{"compound": "Ag2CuSn", "space_group": "Pmn21", "system": "(100) surface, 6.9 Å film", "method": "GGA-PBE", "average DOS within approximately ±0.2 eV of the Fermi level [states/eV per atom]": 0.336}
{"compound": "t-ZrO2 (100)", "system": "3.6 Å film", "method": "GGA-PBE", "calculated minimum vertical band gap [eV]": 3.670, "experiment": "ZrO2 (tetragonal, P42/nmc): smallest direct gap 5.87 eV (film, nanostructure, 5 nm layers in Al2O3 nanolaminate, Al2O3 absorption subtracted, optical transmission and reflection)"}